First-principles data

At the DFT-r2SCAN level, monoclinic LiAl$_2$NbN$_4$ (P2$_1$) shows a cell volume per atom of 11.3 Å3/atom.

At the evGW0 level, rhombohedral InAlSe$_3$ (R3m) shows a calculated band-gap energy of 2.31 eV.